Within rev-vdW-DF2, the cyclo[C(CH2CH3)CH2CH2CH2CH2] ring on Ni-terminated Ni2Si(100), δ phase, axes ordered b < a < c (remark: this method missed its lab check) is found to have a formation energy (against CH4(g) and H2(g)) of 4.38 eV.